{"formula": "strontium titanium oxide Sr2Ti7O16", "sg": "R-3, No. 148", "xc": "DFT (r2SCAN)", "maximum polar-mode LO frequency ω_LO [cm-1]": 762}
{"formula": "NaMnFe2(PO4)3", "sg": "C2/c", "xc": "r2SCAN+U and HSE06", "maximum polar-mode LO frequency ω_LO [cm-1]": 1182}
{"formula": "praseodymium copper sulfide PrCuS2", "sg": "P21/c, No. 14", "xc": "DFT (r2SCAN)", "maximum polar-mode LO frequency ω_LO [cm-1]": 316}
{"formula": "calcium zinc oxide CaZn3O4", "sg": "Cm, No. 8", "xc": "DFT (r2SCAN)", "maximum polar-mode LO frequency ω_LO [cm-1]": 591}
{"formula": "RbZnH2Se2O6Br", "sg": "P2/c, No. 13", "xc": "DFT (r2SCAN)", "maximum polar-mode LO frequency ω_LO [cm-1]": 3188}
{"formula": "PtCu2Er2Ba3O10", "sg": "C2/m, No. 12", "xc": "r2SCAN and HSE06", "maximum polar-mode LO frequency ω_LO [cm-1]": 668}
{"formula": "wurtz-kesterite FeAg2SiS4", "xc": "r2SCAN and HSE06", "maximum polar-mode LO frequency ω_LO [cm-1]": 531}
{"formula": "W2MoSe6", "sg": "P3m1", "xc": "r2SCAN and r2SCAN+rVV10", "maximum polar-mode LO frequency ω_LO [cm-1]": 355}
{"formula": "ScGaO3", "sg": "P63/mmc", "xc": "DFT (r2SCAN)", "maximum polar-mode LO frequency ω_LO [cm-1]": 720}
{"formula": "IrPSe", "sg": "Pca21, No. 29", "xc": "DFT (r2SCAN)", "maximum polar-mode LO frequency ω_LO [cm-1]": 461}
{"formula": "Ca2MnF6", "sg": "P42/mnm", "xc": "r2SCAN+U and HSE06", "maximum polar-mode LO frequency ω_LO [cm-1]": 504}
{"formula": "α-hafnium tetrafluoride", "xc": "DFT (r2SCAN)", "maximum polar-mode LO frequency ω_LO [cm-1]": 648}